CHf<sub>2</sub>N<sub>2</sub>Ti (I4mm, tetragonal)
functional: PET-OMat-S (machine-learned potential)
volume: 11.4 Å³/atom